Relaxed structures from a DFT study of these cases:
- cleavage on the (311) plane of MgAl2O4 (Fd-3m)
- the (311) surface of MgAl2O4 (Fd-3m); a cut that shares one atomic plane's atoms between the two sides, with O outermost on both sides

They can include metastable forms, forms that only their symmetry keeps from distorting, and reference structures, such as a clean host or a free molecule. Many lattices were held, and may come from another functional. Learned potentials proposed many of the starting structures, and made any amorphous part.

A slab (24 Al, 12 Mg and 48 O atoms), relaxed in r2SCAN with the first 22 atoms held:
84
Lattice="5.7114 0 0 2.8557 9.4712 0 0 0 27.1" pbc="T T F"
O 1.273 3.06 12.14
O 4.438 3.06 12.14
O 2.856 7.936 12.206
O 5.711 7.843 12.404
Mg 2.856 6.027 12.544
Al 5.711 4.305 12.848
Al 4.284 9.041 12.848
Al 7.139 9.041 12.848
Mg 2.856 2.583 13.153
O 5.711 0.768 13.292
O 2.856 0.674 13.49
O 4.438 5.55 13.556
O 6.984 5.55 13.556
Al 5.711 6.888 14.066
O 5.711 3.631 14.642
O 4.438 8.226 14.576
O 6.984 8.226 14.576
O 2.856 3.537 14.84
Mg 5.711 1.722 14.979
Al 2.856 0 15.283
Al 1.428 4.736 15.283
Al 4.284 4.736 15.283
O 4.366 9.364 6.257
Al 2.489 1.102 6.968
O 3.879 2.255 7.179
O 1.435 2.483 7.384
O 5.699 7.117 7.43
O 2.797 7.03 7.534
Al 4.223 8.199 7.587
Mg 5.734 5.262 7.703
Mg 5.527 1.726 8.082
Al 2.8 3.402 8.096
Al 7.08 8.075 8.098
O 5.819 9.439 8.354
O 4.125 4.662 8.629
O 2.813 9.306 8.61
O 1.602 4.748 8.702
Al 2.899 6.089 9.144
O 2.847 2.767 9.838
O 4.101 7.35 9.777
O 7.292 7.367 9.79
O 5.686 2.685 9.942
Mg 2.861 0.828 10.075
Al 1.421 3.894 10.406
Al 4.28 3.88 10.406
Al 2.892 8.613 10.354
Mg 5.684 6.889 10.693
O 2.871 5.057 10.869
O 1.287 0.394 11.143
O 4.432 0.391 11.15
O 5.711 4.984 11.081
Al 5.706 1.723 11.562
Mg 2.846 7.744 15.548
O 5.71 5.915 15.753
O 1.586 1.245 16.035
O 2.846 5.831 15.954
O 4.139 1.271 16.063
Al 2.855 2.595 16.495
O 4.11 3.906 17.044
O 1.575 3.9 17.078
O 5.745 8.808 17.107
O 2.804 8.727 17.316
Mg 5.716 6.9 17.376
Al 1.466 0.393 17.664
Al 4.281 0.479 17.749
Al 2.851 5.138 17.699
Mg 5.66 3.516 18.099
O 2.862 1.624 18.253
O 4.131 6.355 18.356
O 7.306 6.431 18.385
O 5.794 1.566 18.459
Al 2.887 7.671 18.925
O 4.212 8.897 19.318
O 2.863 4.472 19.647
O 7.361 9.201 19.689
O 5.766 4.475 19.807
Mg 2.334 2.635 19.861
Al 0.29 0.677 20.022
Al 4.359 5.696 20.073
Al 7.104 5.74 20.089
Mg 5.676 8.653 20.549
O 2.885 6.75 20.57
O 5.721 6.737 20.76
O 1.484 1.365 21.039
